Hf$_{3}$Zr$_{3}$MnSb$_{2}$ (P$\bar{6}$2m, #189) by DFT-r2SCAN (remark: metallic, and in good metals electrons carry most of the heat) → B/G 1.77, P-wave velocity V$_{P}$ 4.59 km/s, transverse wave speed c$_{T}$ 2.61 km/s, mean sound velocity v$_{m}$ 2.90 km/s, Debye temperature θ$_{D}$ 311 K, minimum lattice contribution to the thermal conductivity 0.71 W/(m·K)
FeNi2 (C2/m) by DFT-r2SCAN (remark: metallic, and in good metals electrons carry most of the heat) → B/G 2.29, P-wave velocity V$_{P}$ 6.04 km/s, transverse wave speed c$_{T}$ 3.17 km/s, mean sound velocity v$_{m}$ 3.55 km/s, Debye temperature θ$_{D}$ 475 K, minimum lattice contribution to the thermal conductivity 1.4 W/(m·K)
Ba$_{4}$NiO$_{6}$ (R$\bar{3}$c, #167) by r2SCAN+U → B/G 2.02, P-wave velocity V$_{P}$ 4.62 km/s, transverse wave speed c$_{T}$ 2.52 km/s, mean sound velocity v$_{m}$ 2.82 km/s, Debye temperature θ$_{D}$ 327 K, minimum lattice contribution to the thermal conductivity 0.82 W/(m·K)
Sc$_{6}$ZrSe$_{8}$ (Fm$\bar{3}$m, #225) by DFT-r2SCAN (remark: metallic, and in good metals electrons carry most of the heat) → B/G 1.70, P-wave velocity V$_{P}$ 5.23 km/s, transverse wave speed c$_{T}$ 3.00 km/s, mean sound velocity v$_{m}$ 3.34 km/s, Debye temperature θ$_{D}$ 358 K, minimum lattice contribution to the thermal conductivity 0.81 W/(m·K)